DFT results

Cs2Rb4ZnFeO5 [Cm, No. 8] by r2SCAN+U -> net magnetization 0.00 μ_B/atom
CoNi2InC [P4/mmm, No. 123] by r²SCAN -> net magnetization 0.28 μ_B/atom